Formula  Symmetry  System  Theory  Remark  log₁₀(N_vac/N_host) for a trapped He fraction of 0.5 at T = 100 °C  log₁₀(N_vac/N_host) for a trapped He fraction of 0.5 at T = 400 °C  log₁₀(N_vac/N_host) for a trapped He fraction of 0.5 at T = 800 °C
TaN  P-6m2  He trapped at a vacancy of Ta  RPBE on rescaled r2SCAN geometries  not checked against measurements  -54.2  -30.4  -19.4
TiN  Fm-3m  He trapped at a vacancy of N  PBEsol on rescaled r2SCAN geometries  not checked against measurements  -24.9  -14.4  -9.6